Simulation summary

Formula & Space group & Functional & Result \\
\hline
TiPd2 & I4/mmm & r2SCAN & EFG tensor eigenvalue V$_{zz}$ for Ti 1.23 ×10²¹ V/m²; Ti quadrupolar asymmetry parameter η$_Q$ 0.00; magnitude of e²qQ/h at the Ti site 7.33 MHz; highest NQR transition frequency for Ti 1.57 MHz \\
Sc3IrO & R-3c & r2SCAN & EFG tensor eigenvalue V$_{zz}$ for Sc 1.28 ×10²¹ V/m²; Sc quadrupolar asymmetry parameter η$_Q$ 0.74; magnitude of e²qQ/h at the Sc site 6.79 MHz; highest NQR transition frequency for Sc 1.37 MHz; EFG tensor eigenvalue V$_{zz}$ for O -0.28 ×10²¹ V/m²; O quadrupolar asymmetry parameter η$_Q$ 0.00 \\
TiNiZnIn & F-43m & r2SCAN & average Bader volume of Ti 11.1 Å³; average Bader volume of Ni 16.0 Å³; average Bader volume of Zn 15.0 Å³; average Bader volume of In 17.9 Å³ \\
Sr2Zn2GeSi & P-6m2 & r2SCAN & nearest-neighbour bond length d(Zn–Ge) 2.49 Å; nearest-neighbour bond length d(Zn–Si) 2.49 Å; nearest-neighbour bond length d(Sr–Zn) 3.35 Å \\
La$_4$Te$_3$ & I-43d, No. 220 & r²SCAN+rVV10 & calculated E$_{gap}$ 0.00 eV \\
CdCr$_2$P$_4$O$_{14}$ & P-1, No. 2 & r²SCAN+U & ΔH$_f$ -2.40 eV per atom \\
SnCuGd$_3$S$_7$ & P6$_3$, No. 173 & r2SCAN & band gap pressure coefficient 29.6 meV/GPa; calculated change in band gap per unit volumetric strain -1.80 eV; calculated volume deformation potential of the minimum direct band gap -1.83 eV; log-log slope of magnetic moment versus volume 0.02; incompressibility K 60.7 GPa \\
SnAuCe & P6$_3$mc, No. 186 & r2SCAN & electron occupation of the 5d subshell per cerium atom 2.2; VBM-referenced center of mass of the occupied Ce 5d partial DOS -2.79 eV; electron occupation of the 4f subshell per cerium atom 1.2; VBM-referenced center of mass of the occupied Ce 4f partial DOS -0.65 eV; electron occupation of the 5d subshell per gold atom 9.5; VBM-referenced center of mass of the occupied Au 5d partial DOS -5.16 eV \\
Sr2Au3ZnIn4 & P-4m2 & r2SCAN & free-carrier plasma energy without interband screening 5.51 eV; minimum unscreened ħω_p over polarizations 4.94 eV; lowest bulk plasmon energy 10.69 eV; plasmonic figure of merit −ε′/ε″ at 633 nm 0.75; solar-weighted absorptance of an optically thick sample 32 %; daylight transmission at 10 nm thickness 31 % \\
Ni$_7$GdO$_{12}$ & Im-3, No. 204 & r²SCAN+U & electron occupation of the 2p subshell per oxygen atom 5.0; normalized first moment of the occupied O 2p projected density of states about E$_F$ -3.61 eV \\
Ca4PdCu3 & Pmm2 & r2SCAN & optical absorption per unit volume of a small spherical particle in water between 400 and 700 nm 34 μm²/μm³; optical absorption per unit volume of a small spherical particle in water between 700 and 1350 nm 7.0 μm²/μm³ \\
Au$_2$CuPd$_3$ & Cmmm, No. 65 & r2SCAN & cell volume per atom 15.2 Å³/atom \\
Al$_2$Fe$_6$B & P-62m, No. 189 & r2SCAN & nearest-neighbour bond length d(Fe–B) 2.11 Å; nearest-neighbour bond length d(Fe–Al) 2.50 Å \\
BaLi$_2$Si & Pmmn, No. 59 & r2SCAN & mean Bader charge on lithium atoms 0.84 e; mean Bader charge on barium atoms 1.12 e; mean Bader charge on silicon atoms -2.80 e \\
PuAgBa$_2$O$_6$ & C2/m, No. 12 & r2SCAN & magnetic moment 0.00 μB/atom \\
GaRh$_5$Zr$_2$B$_2$ & P4/mbm, No. 127 & r2SCAN & ΔH$_f$ -0.87 eV per atom \\